Simulation summary

An O atom (bonded to 1 In and 2 Ga; 3.64 Å from the defect) at interstitial H (charge -1; as H on metal; nearest metals Zn at 1.6 Å, Zn at 1.8 Å, Zn at 3.0 Å, Zn at 3.6 Å and Ga at 3.7 Å) in amorphous In-Ga-Zn-O (In:Ga:Zn = 3:1:2) was studied in DFT (r2SCAN) (remark: such values missed their lab check; a learned potential made the glass; usually not the lowest form at this charge; includes a lasting rearrangement of the glass), where its quadrupole coupling C_Q of ¹⁷O equals 5.61 MHz and its field-gradient asymmetry η equals 0.32. Within LAK on r2SCAN geometries, an O atom (bonded to 4 In at 2.12 to 2.23 Å) in amorphous oxide of In and Ga in the atomic ratio 2:1 (defect-free, quenched sample 5) (remark: such values missed their lab check; a learned potential made the glass; the sign means little, as η is near 1) is found to have a quadrupole coupling C_Q of ¹⁷O of 1.53 MHz. An O atom (bonded to 3 In and 1 Zn at 1.88 to 2.24 Å) in amorphous oxide of In and Zn in the atomic ratio 2:1 (defect-free, quenched sample 8) was studied in LAK on r2SCAN geometries (remark: such values missed their lab check; a learned potential made the glass), where its quadrupole coupling C_Q of ¹⁷O equals -1.95 MHz. An O atom (bonded to 1 In and 2 Ga; to 2 In and 2 Ga without the defect; 3.07 Å from the defect) at an O vacancy with one H 2.3 Å away (charge -1; as H on metal; the missing O was bonded to 1 In, 2 Ga and 1 Zn; the metals nearest to the vacant site are Ga at 1.6 Å, In at 1.7 Å, Ga at 2.5 Å, Zn at 2.6 Å and In at 3.7 Å) in amorphous In-Ga-Zn-O (In:Ga:Zn = 1:2:1) was studied in LAK on r2SCAN geometries (remark: such values missed their lab check; a learned potential made the glass; metals trap two of the electrons, and in HSE06 such forms are almost never as stable as charge +1), where its quadrupole coupling C_Q of ¹⁷O equals 3.96 MHz. An O atom (bonded to 1 Ga and 3 Zn; 2.89 Å from the defect) at interstitial H (charge +1; as a hydroxyl; nearest metals Zn at 2.4 Å, Zn at 2.4 Å, Zn at 2.4 Å, Zn at 2.7 Å and Ga at 2.7 Å) in amorphous Ga-Zn oxide (Ga:Zn = 1:1) was studied in HSE06 on r2SCAN geometries (remark: such values missed their lab check; a learned potential made the glass), where its quadrupole coupling C_Q of ¹⁷O equals 3.71 MHz. Within LAK on r2SCAN geometries, an O atom (bonded to 2 In and 2 Zn at 2.02 to 2.23 Å) in amorphous oxide of In and Zn in the atomic ratio 1:5 (defect-free, quenched sample 4) (remark: such values missed their lab check; a learned potential made the glass) is found to have a quadrupole coupling C_Q of ¹⁷O of 2.21 MHz. An O atom (bonded to 1 In, 1 Ga and 2 Zn; 3.92 Å from the defect) at interstitial H (charge +1; as a hydroxyl; nearest metals Ga at 2.3 Å, In at 2.5 Å, In at 2.5 Å, Ga at 2.6 Å and Ga at 2.8 Å) in amorphous In-Ga-Zn-O (In:Ga:Zn = 1:4:1) was studied in DFT (r2SCAN) (remark: such values missed their lab check; a learned potential made the glass), where its quadrupole coupling C_Q of ¹⁷O equals 4.26 MHz and its field-gradient asymmetry η equals 0.29. Within HSE06 on r2SCAN geometries, an O atom (bonded to 1 In, 1 Ga and 1 Zn; to 1 In, 1 Ga and 2 Zn without the defect; 3.39 Å from the defect) at an O vacancy (charge +2; the missing O was bonded to 4 Zn; nearest metals Zn at 2.3 Å, Zn at 2.4 Å, Zn at 2.4 Å, Zn at 3.3 Å and Zn at 3.4 Å) in glassy InGaZnO4 (remark: such values missed their lab check; a learned potential made the glass) is found to have a quadrupole coupling C_Q of ¹⁷O of -3.17 MHz.